First-principles data

Calculations on Ge2As2Te5 (space group P-3m1) (-0.8% biaxial strain in the (0001) plane) with rev-vdW-DF2 yield a volume of 27 Å³ per atom.

Calculations on a freestanding sheet of titanium ditelluride (biaxially strained in plane by +3.6%) with DFT (LDA) yield a computed band gap Eg of 0.0 eV.

With PET-OMat-S (machine-learned potential), we obtain for vanadium tungsten chromium nitride (VWCr2N2) (space group No. 99) a formation energy per atom of -0.5 eV atom⁻¹.

With DFT-PBEsol, we obtain for iron gallium oxide (Fe2GaO4) (space group No. 74) (remark: doubtful) an electronic density of states near the Fermi level (within about 0.4 eV) of 0.522 states/eV per atom and a spin polarization near the Fermi level of 11.31 %.

Calculations on lanthanum lead tantalum oxide (LaPb2TaO6) (space group No. 12) ((001) biaxial strain, ε = +2.4%) with DFT (r2SCAN) (remark: doubtful) yield a strain energy Es of 7.284 meV per atom.

With HSE06@PBE, we obtain for a sheet of GeBi2Te4 (+1% uniaxial strain in its plane, at right angles to a shortest lattice vector) (remark: doubtful) an E_vac − E_VBM of 4.9 eV.

With PET-MAD-S 1.6 (machine-learned potential), we obtain for Mg3ZnO4 (space group Pmmm) a volume of 9 Å³ per atom.

Calculations on NaMoO2 (space group R-3m) (+2.4% biaxial strain in the (0001) plane, other dimensions held) with DFT (r2SCAN) yield an electronic density of states near the Fermi level (within about 0.2 eV) of 0.294 states/eV per atom and an average electron speed at the Fermi level of 6.124 10⁵ m/s.

With DFT (LDA), we obtain for WVS2Se2 (space group No. 156) a net magnetization of 0.1 μB per atom.

With PBE0@PBE, we obtain for a freestanding sheet of HfZrS2Se2 an EA of 4.5 eV.

Calculations on the Rh-Pt-Ni compound RhPt2Ni (space group No. 156) with LDA (VWN) yield a net magnetization of 0.4 μB per atom.

With DFT-PBEsol, we obtain for tin iron germanide (SnFeGe) (space group No. 46) (AFM stacking of FM (001) layers) a lattice parameter a of 5.062 Å, a length of lattice vector b of 6.187 Å, a lattice constant c of 6.159 Å, a D_calc of 8.512 g/cc and a mean NN distance of 2.590 Å.